First-principles data

- Au5Sn6 (space group #12): r2SCAN interband ε2 (0.5 eV) 151, interband ε2 (0.75 eV) 102, interband ε2 (1 eV) 64, interband ε2 (1.25 eV) 51, interband ε2 (1.5 eV) 37, interband ε2 (2 eV) 22
- W2Mo (space group #69): r2SCAN interband ε2 (3 eV) 24, interband ε2 (5 eV) 24